Calculated properties

Crystal & Space group & Theory & Result \\
\hline
CuPd2In & Fm-3m & DFT (PBEsol) & volume 15.0 Å^3/atom \\
Ru4CaSr3P4 & I4mm & DFT (PBEsol) & DOS within ~0.4 eV of E_F 0.556 states/eV per atom; Voigt–Reuss–Hill shear modulus 34.54 GPa; polycrystalline Young's modulus (Hill) 81.78 GPa; ω_max(Γ) of the simulation cell 386.4 1/cm; Hill-averaged Poisson ratio 0.184; v_L (polycrystal) 4.195 km/s \\